First-principles data

We ran r2SCAN+rVV10 on the reaction SiHCl3(g) + H* → SiHCl2* + HCl(g) (exchange with a surface group; the two bonds swap partners) at a surface Si atom at a step's edge on H-terminated Si(001)-(2×1) stepped surface whose SB step edges are not rebonded (A = 4.73 nm² per surface cell) (remark: not checked against measurements) and found that its adsorption energy before reaction (negative if bound) is -0.31 eV, its energy of the separated products relative to the separated reactants is 0.87 eV, its reaction energy ΔE, separated reactants → adsorbed products (before desorption) is 0.66 eV and its desorption energy of the gas-phase product is 0.21 eV.